- melt-quenched amorphous InGaZnO4 (quench rate 270 K/ps), O atom (bonded to 1 In, 2 Ga and 1 Zn; 2.83 Å from the defect) at an O vacancy holding one H (charge -1; as H on metal; the missing O was bonded to 2 In and 1 Ga; nearest metals Zn at 1.5 Å, In at 1.9 Å, Zn at 2.1 Å, Zn at 2.6 Å and Ga at 3.0 Å): HSE06 on r2SCAN geometries (remark: such values missed their lab check; a learned potential made the glass; metals trap two of the electrons, and in HSE06 such forms are almost never as stable as charge +1; includes a lasting rearrangement of the glass) C_Q (e²qQ/h) of ¹⁷O -3.23 MHz